First-principles data

[DFT (PBEsol)] Cl at the Σ9 symmetric tilt GB in bcc W with boundary plane (114) and tilt axis [1-10], 1.17 solute atoms per nm² (remark: the same calculation in r2SCAN missed its lab check): segregation energy at the most favorable segregation site, referenced to the lowest-energy bulk W site (negative means segregation is favorable) = -2.85 eV